DFT results

Calculations on Cu3Sb (P-3, No. 147) with r²SCAN yield a ΔHf of 0.1 eV/atom. When Cu3Sb (phase not stated) is measured, the formation enthalpy is -2.5 kcal/mol (298 K).
Calculations on the (120) surface of InNHF (Pmn21) with HSE06, as a correction to r2SCAN+rVV10 (remark: a learned potential puts a cut that couldn't be used 0.19 J/m² lower) yield an ionization potential from the HSE06 hybrid functional of 7.09 eV and a HSE06 electron affinity of the most stable surface of 4.66 eV.
With r2SCAN, against HSE06's band edges, we obtain for interstitial H in LiBaScS3 (Cmcm) a donor ionisation energy (EC − ED) of 0.33 eV, a depth of the deepest CTL from the closest band edge of 0.33 eV and an acceptor level position above Ev of 2.08 eV.
With DD-RSH-CAM with spin-orbit coupling, we obtain for CdZnGe2N4 (I-4) a calculated VBM–CBM gap of 2.8 eV.
Calculations on Zn4HgTe3Se2 (P1, No. 1) with HSE06 with spin-orbit coupling yield a HSE06 direct–fundamental gap difference including SOC of 0.00 eV and a decrease in the HSE06 bandgap on including SOC of 0.21 eV.
Calculations on NbNa2SbO6 (R-3, No. 148) with r²SCAN yield a K0 of 87 GPa.
With r²SCAN, we obtain for ZnTa3 (Pm-3n, No. 223) a magnetic moment per atom of 0.0 μB/atom.
Calculations on the (105) PbBaTe2 surface (I41/amd, No. 141) with r2SCAN+rVV10 yield a surface energy σ of 0.4 J m⁻².
With r²SCAN, we obtain for Si7C3O2N4 (Cmc21, No. 36) a ΔHf of -1.2 eV/atom.
With HSE06, we obtain for Ag2CdSiO4 (Pc) a calculated VBM–CBM gap of 1.7 eV.
With r²SCAN, we obtain for Cu3GaS4 (I-42m) a magnetic moment per atom of 0.0 μB/atom.
Calculations on the (001) AlPt2Li surface (I4/mmm, No. 139) with r2SCAN+rVV10 yield a surface energy σ of 2.0 J m⁻².